Computed values

Crystal	System	Functional	Remark	Mean size of the quadrupole coupling C_Q of ¹⁷O (over all) [MHz]	Mean size of the quadrupole coupling C_Q of ¹⁷O (over the 63 bonded to 3 metals) [MHz]	Mean size of the quadrupole coupling C_Q of ¹⁷O (over the 27 bonded to 4 metals) [MHz]
amorphous oxide of Ga and Zn in the atomic ratio 1:1	90 O atoms, pristine, quenched model 3	LAK on r2SCAN geometries	such values missed their lab check; a learned potential made the glass	3.95	4.60	2.43